First-principles data

Crystal & Case & Method & Remark & E_seg,min (from a substitutional site in bulk CoSi2, negative if bound) [eV] \\
\hline
S_Si at the Σ3 (112)[1-10] STGB in fluorite-structured CoSi2 & one solute atom per 1.04 nm² & GGA-PBEsol & not checked against measurements & -0.24 \\